Relaxed structures from a DFT study of the reaction Si3H8* → SiH3SiHSiH3* + H* on Si-terminated C54-TiSi2(111) precovered with 10.3 CH3 per nm²

They can include metastable forms and reference structures, such as a clean host or a free molecule. Learned potentials proposed many of the starting structures, and made any amorphous part.

A slab (C14H42Si48Ti24), relaxed in rev-vdW-DF2 with the first 30 atoms held:
128
Lattice="11.8869 0 0 -3.2621 11.4608 0 0 0 27.5" pbc="T T F"
Si 0.07 2.651 6
Si 6.014 2.651 6
Si 2.945 6.471 6
Si 8.889 6.471 6
Si -0.123 10.292 6
Si 5.82 10.292 6
Si 3.042 1.896 6.934
Si 8.986 1.896 6.934
Si -0.026 5.716 6.934
Si 5.917 5.716 6.934
Si 2.849 9.536 6.934
Si 8.792 9.536 6.934
Ti 5.072 0.384 7.256
Ti 11.016 0.384 7.256
Ti 2.004 4.204 7.256
Ti 7.947 4.204 7.256
Ti -1.065 8.024 7.256
Ti 4.879 8.024 7.256
Ti -0.968 3.448 8.19
Ti 4.975 3.448 8.19
Ti 1.907 7.269 8.19
Ti 7.85 7.269 8.19
Ti -1.162 11.089 8.19
Ti 4.782 11.089 8.19
Si 1.062 1.936 8.512
Si 7.005 1.936 8.512
Si 3.937 5.757 8.512
Si 9.88 5.757 8.512
Si 0.868 9.577 8.512
Si 6.812 9.577 8.512
Si 4.027 1.221 9.407
Si 3.768 8.823 9.436
Si -2.173 8.864 9.443
Si 9.937 1.237 9.482
Si 0.965 5.034 9.472
Si 6.928 5 9.468
Si 2.918 3.418 9.669
Si -0.167 7.25 9.7
Si 5.785 7.234 9.654
Si 2.701 11.066 9.674
Si 8.63 11.127 9.722
Si 8.957 3.463 9.835
Si 6.034 2.752 10.538
Si -0.225 10.329 10.468
Si 5.659 10.3 10.516
Si 2.842 6.499 10.701
Si -0.033 2.639 10.769
Si 8.792 6.559 10.793
Ti 7.672 8.838 11.044
Ti 2.098 1.149 11.081
Ti 7.858 1.075 11.054
Ti 4.852 4.914 11.052
Ti -1.035 5.082 11.132
Ti 1.712 8.796 11.094
Ti 1.977 4.276 11.831
Ti 4.787 8.017 11.787
Ti -1.191 8.171 11.829
Ti 5.044 0.376 11.865
Ti 10.694 0.394 11.904
Si 3.994 2.665 12.059
Ti 8.047 4.179 12.058
Si 6.74 6.419 12.181
Si -2.369 10.478 12.24
Si 3.68 10.236 12.305
Si 0.795 6.496 12.694
Si 10.687 3.144 12.854
Si -0.001 10.258 12.942
H 1.726 1.54 13.042
Si 6.302 2.447 13.044
Si 6.082 9.896 13.04
C 2.397 2.428 13.218
Si 8.859 1.815 13.302
Si 10.002 5.967 13.387
H 3.415 7.965 13.411
H 1.724 3.263 13.548
Si 3.274 5.45 13.615
H -1.981 8.707 13.588
H 5.025 7.252 13.93
H 8.389 7.904 13.901
H 11.191 0.337 13.96
C 7.008 5.653 13.963
C 3.922 7.184 14.035
C 9.473 7.748 13.971
C 2.974 10.746 14.039
C -3.029 11.166 13.963
H 7.576 4.681 14.065
H 2.109 11.452 14.057
H 2.926 2.172 14.15
H 6.001 5.379 14.308
H 1 0.319 14.452
H 0.38 2.204 14.616
C -0.259 3.088 14.553
C 0.802 7.056 14.584
H 2.631 9.838 14.554
H 8.609 10.325 14.626
H 3.758 11.225 14.63
H 0.355 3.982 14.728
H 7.458 6.327 14.701
H 1.647 7.735 14.757
H -0.095 7.623 14.857
C -0.097 10.454 14.884
C 5.966 2.516 14.954
H -2.117 7.78 15.03
C 6.127 9.573 14.956
H 4.901 2.744 15.085
H 3.717 7.486 15.073
H 3.201 0.051 15.192
C 8.892 1.504 15.207
C 9.891 5.319 15.218
H 6.657 8.627 15.154
H 9.491 4.303 15.277
H 0.893 6.21 15.282
H 5.104 9.464 15.345
H -1.019 10.009 15.285
H 10.914 3.01 15.378
C 3.356 4.752 15.406
H 0.753 9.942 15.352
H 9.891 1.15 15.496
H 6.162 1.559 15.451
H 6.545 3.296 15.469
H 6.625 10.368 15.525
H 8.176 0.749 15.55
H 2.99 3.728 15.559
H -1.03 5.345 15.737
H 8.686 2.427 15.768
H 4.375 4.821 15.818
H 9.205 5.975 15.769
H 2.728 5.422 16.018
